formula & space group & system & experiment & method & remark & result \\
\hline
ordered Mo$_{0.75}$W$_{0.25}$O$_3$ & Cm, monoclinic & +3% (001) biaxial strain & - & rev-vdW-DF2 & - & calculated E$_g$^dir 1.947 eV \\
Cd3Hg5S4Se4 & P3m1 & - & - & hybrid DFT (HSE06) & - & calculated E$_g$^dir 0.299 eV \\
ordered Cd$_{0.25}$Mg$_{0.75}$S$_{0.5}$Te$_{0.5}$ & R3m, rhombohedral & - & - & B3LYP & - & calculated E$_g$^dir 1.997 eV \\
TiCdK$_2$O$_4$ & I$\bar{4}$, tetragonal & - & - & hybrid DFT (HSE06) & doubtful: it relaxed to a cell whose proportions differ from the given one's by over 8% & calculated E$_g$^dir 4.822 eV; harmonic mean of the directional hole effective masses 4.724 m0 \\
GaYI$_2$Cl$_2$ & P$\bar{1}$, triclinic & +2% (001) biaxial strain & - & hybrid DFT (HSE06) & - & calculated E$_g$^dir 2.618 eV \\
C$_8$H$_{28}$F$_{10}$N$_4$O$_2$Ti$_2$ & P2$_1$/c, monoclinic & - & - & LC-ωPBE & not the ground state & calculated E$_g$^dir 7.511 eV; highest spin moment of any atom 0.000 μ_B \\
C4H12F4O2Se2Pb2 & P-1 & at 4.5 GPa & - & DD-RSH-CAM & - & calculated E$_g$^dir 6.753 eV \\
hcp krypton & - & external pressure of 1.5 GPa & Kr (solid, Fm-3m) at ambient pressure: band gap = 11.6 eV (single crystal) & PBE0 & - & calculated E$_g$^dir 9.473 eV \\
Sc$_2$Sr$_2$O$_5$ & P4/mmm, tetragonal & - & - & DD-RSH-CAM & - & calculated E$_g$^dir 4.732 eV; median energy of optical transitions 11.10 eV \\
C$_{10}$H$_9$N$_3$ & P$\bar{1}$, triclinic & - & - & HSE06+D3 & - & calculated E$_g$^dir 3.628 eV; harmonic mean of the directional hole effective masses 4.037 m0 \\
ordered Ge$_{0.125}$Si$_{0.875}$ & Cm, monoclinic & -1.6% (010) biaxial strain & - & HSE06@PBE & - & calculated E$_g$^dir 1.455 eV \\
Sr2OTe & P4/nmm & at 8 GPa & - & evGW0@r2SCAN & - & calculated E$_g$^dir 3.009 eV; median energy of optical transitions 7.465 eV \\